ωB97M-V/SMD//B3LYP-D4 run on the second transition state in the aqueous cleavage of the Nb-O bond of NbO(OH)2-ONbO(OH)2 (a cluster model of Nb2O5) by HF with H3O⁺, 3 further explicit waters, etchant at 1 mol/L, its parts already together, a path on which the metal first binds the new group; at this point: Nb-O breaks finished: q_IAO(leaving O) = -0.63 e